When AlGeO<sub>10</sub>Ru<sub>2</sub>Sr<sub>2</sub> (space group P2/c) (element: Ru) is calculated with PBEsol+U+V, the mean U by linear response is 5.59 eV, the mean V to the ligands by linear response is 1.36 eV and the d share of the valence-band top by PBEsol+U+V is 32 %.

When IrMgO<sub>6</sub>Sr<sub>2</sub> (space group I4/m) (element: Ir) is calculated with PBEsol+U+V, the mean U by linear response is 4.51 eV, the mean V to the ligands by linear response is 1.20 eV and the d share of the valence-band top by PBEsol+U+V is 23 %.

We ran PBEsol+U+V on FeIrO3 (space group P63/mmc) (element: Fe) and found that its mean U by linear response is 6.42 eV, its mean V to the ligands by linear response is 1.20 eV and its d share of the valence-band top by PBEsol+U+V is 53 %.